Calculated properties

Calculations on gaseous WCl5(PH3) with PBE0-D3(BJ) yield a shortest W-Cl distance (centre to ligand) of 2.267 Å, a longest W-Cl distance (centre to ligand) of 2.321 Å, a W-P distance (centre to ligand) of 2.565 Å, an intrinsic atomic orbital charge on the central W of 1.17 e and a Bader charge on the central W of 2.28 e. Calculations on gaseous WCl4(OiPr)2 with PBE0-D3(BJ) yield a shortest W-Cl distance (centre to ligand) of 2.296 Å, a longest W-Cl distance (centre to ligand) of 2.360 Å, a W-O distance (centre to ligand) of 1.819 Å, an intrinsic atomic orbital charge on the central W of 1.59 e and a Bader charge on the central W of 2.83 e. With PBE0-D3(BJ), we obtain for gaseous WCl5(OH2) a shortest W-Cl distance (centre to ligand) of 2.235 Å, a longest W-Cl distance (centre to ligand) of 2.320 Å, a W-O distance (centre to ligand) of 2.248 Å, an intrinsic atomic orbital charge on the central W of 1.29 e and a Bader charge on the central W of 2.40 e. Calculations on gaseous WCl3(OH)⁻ (quartet, anion of: trichloro(hydroxo)tungsten) with ωB97X-D3(BJ) yield a shortest W-Cl distance (center to ligand) of 2.349 Å, a longest W-Cl distance (center to ligand) of 2.425 Å, a W-O distance of 1.918 Å, a smallest Cl-W-Cl angle of 94 degrees, a largest Cl-W-Cl angle of 157 degrees and a smallest Cl-W-O angle of 85 degrees.